{"compound": "orthorhombic AuCdCsSe2", "space_group": "Cmme, orthorhombic", "method": "r2SCAN+rVV10", "average Cs Bader charge [e]": 0.81, "average Cd Bader charge [e]": 0.77, "average Au Bader charge [e]": -0.10, "average Se Bader charge [e]": -0.74}
{"compound": "monoclinic Cl2H2I2U", "space_group": "C2/m, monoclinic", "method": "r2SCAN+rVV10", "distance between nearest hydrogen atoms [Å]": 0.75, "U–Cl nearest-neighbor distance [Å]": 2.50, "U–I nearest-neighbor distance [Å]": 3.09}